Computed values

[r²SCAN+rVV10//rev-vdW-DF2] the reaction CF2CO* → CFCO* + F* on Ru(0001) (remark: the same calculation in rev-vdW-DF2 missed its lab check): activation barrier from the adsorbed reactant = 0.42 eV, energy of the transition state relative to the gas-phase reactant = -3.33 eV
[r²SCAN+rVV10//rev-vdW-DF2] CH3N(CH2)CH2CHN(CH3)CH3* → CH3N(CH2)CH2CHN(CH2)CH3* + H* on Co/Si-terminated CoSi(100) (remark: the same calculation in rev-vdW-DF2 missed its lab check; the slab's lower magnetic state isn't used): activation barrier from the adsorbed reactant = 0.84 eV
[RPBE//rev-vdW-DF2] O atom transfer from adsorbed MoOI to the Si-terminated (112) surface of tetragonal MoSi2, leaving MoI*: activation barrier from the adsorbed reactant = 1.07 eV
[RPBE//rev-vdW-DF2] dissociation of adsorbed CH2CC into adsorbed CHCC and H on Mo(111): activation barrier from the adsorbed reactant = 0.79 eV
[optB88-vdW//rev-vdW-DF2] Ta(CH3O)2(NH3)* → Ta(CH3O)2* + NH3* on the N-terminated ε-TaN(10-11) surface (remark: the same calculation in rev-vdW-DF2 missed its lab check; the barrier may be too low, as DFT didn't follow the whole path): activation barrier from the adsorbed reactant = 0.45 eV
[rev-vdW-DF2] dissociation of adsorbed CH3O into HCHO* and H* on Si-terminated NbSi2(10-12) (remark: this method missed its lab check): activation barrier from the adsorbed reactant = 1.55 eV
[rev-vdW-DF2] elementary step CH3C(C)C(CH)CH3* → CH3C(C)C(C)CH3* + H* on the Ru/Si-terminated (110) surface of RuSi in the CsCl structure type (remark: this method missed its lab check): activation barrier from the adsorbed reactant = 0.35 eV
[optB88-vdW//rev-vdW-DF2] conversion of the ring species cyclo[C(CHCH)CHCHCHCH]* to cyclo[C(CHC)CHCHCHCH]* with release of H* onto Rh(111) (remark: the same calculation in rev-vdW-DF2 missed its lab check): activation barrier from the adsorbed reactant = 0.62 eV
[RPBE//rev-vdW-DF2] conversion of the ring species cyclo[CH(CH2CH3)CH2CH2CH2CH2]* to cyclo[C(CH2CH3)CH2CH2CH2CH2]* with release of H* onto Ir(111) (remark: further bonds break past the saddle; the reactant is unbound in this method, so this means little): activation barrier from the adsorbed reactant = 0.73 eV
[optB88-vdW//rev-vdW-DF2] reaction AlH(Me-amd)* → Al(Me-amd)* + H* on Co(0001), Me-amd: N,N'-dimethylacetamidinate (remark: the same calculation in rev-vdW-DF2 missed its lab check): activation barrier from the adsorbed reactant = 0.76 eV
[rev-vdW-DF2] breakdown of Al(CH3)2ClI already adsorbed on Al-terminated θ-CuAl2(001) into co-products Al(CH3)ClI* and CH3* (remark: this method missed its lab check): activation barrier from the adsorbed reactant = 0.19 eV
[rev-vdW-DF2] the reaction CO2* → CO* + O* on Si-terminated Mo5Si3(110) (remark: this method missed its lab check): activation barrier from the adsorbed reactant = 0.52 eV, energy of the transition state relative to the gas-phase reactant = -0.10 eV
[rev-vdW-DF2] reaction Al(N(CH3)2)(EtCp)* → Al(EtCp)* + N(CH3)2* on Al-terminated RuAl(100) (remark: this method missed its lab check): activation barrier from the adsorbed reactant = 0.94 eV
[rev-vdW-DF2] the reaction W(CH3)Br* → WBr* + CH3* on W(110) (remark: this method missed its lab check): activation barrier from the adsorbed reactant = 0.89 eV
[r²SCAN+rVV10//rev-vdW-DF2] dissociation of adsorbed PF2 into PF* and F* on Si-terminated CoSi2(111) (remark: the same calculation in rev-vdW-DF2 missed its lab check): activation barrier from the adsorbed reactant = 0.86 eV
[r²SCAN+rVV10//rev-vdW-DF2] the reaction CN* → C* + N* on Si-terminated TaSi2(10-12) (remark: the same calculation in rev-vdW-DF2 missed its lab check; the surface itself rearranges): activation barrier from the adsorbed reactant = 1.02 eV
[rev-vdW-DF2] IrF6* → IrF5* + F* on Al/Ir-terminated IrAl(110) (remark: this method missed its lab check; the surface itself rearranges; it probably has a faster way to split): activation barrier from the adsorbed reactant = 0.02 eV, energy of the transition state relative to the gas-phase reactant = -4.17 eV
[r²SCAN+rVV10//rev-vdW-DF2] CH3CH(CH3)N* → CH3C(CH3)N* + H* on Al/Ni-terminated NiAl(110) (remark: the same calculation in rev-vdW-DF2 missed its lab check): activation barrier from the adsorbed reactant = 0.79 eV
[RPBE//rev-vdW-DF2] conversion of Al(N(CH3)2)Cl2(ad) to Al(N(CH3)2)Cl(ad) + Cl(ad) on the mixed Al/Co termination of CoAl(110): activation barrier from the adsorbed reactant = 0.06 eV, energy of the transition state relative to the gas-phase reactant = -0.88 eV
[rev-vdW-DF2] N loss from adsorbed MoN(PF3) to give Mo(PF3)* and N* on β-Mo2N(001) with Mo/N termination (remark: this method missed its lab check): activation barrier from the adsorbed reactant = 0.79 eV
[rev-vdW-DF2] CHNH2(ads) → NH2(ads) + CH(ads) on mixed-terminated (Ni/Si) NiSi(111) (remark: this method missed its lab check): activation barrier from the adsorbed reactant = 0.70 eV
[r²SCAN+rVV10//rev-vdW-DF2] Sc(CH3)I2(ads) → ScI2(ads) + CH3(ads) on mixed-terminated (Al/Sc) Al3Sc(111) (remark: the same calculation in rev-vdW-DF2 missed its lab check): activation barrier from the adsorbed reactant = 0.63 eV
[optB88-vdW//rev-vdW-DF2] Ti(NH)I3* → TiNI3* + H* on N/Ti-terminated TiN(100) (remark: the same calculation in rev-vdW-DF2 missed its lab check): activation barrier from the adsorbed reactant = 1.61 eV
[r²SCAN+rVV10//rev-vdW-DF2] dissociation of adsorbed CH3C(CH2)NC(CH3)NC(CH2)CH2 into adsorbed CH3C(CH)NC(CH3)NC(CH2)CH2 and H on Cu(111) (remark: the same calculation in rev-vdW-DF2 missed its lab check): activation barrier from the adsorbed reactant = 1.09 eV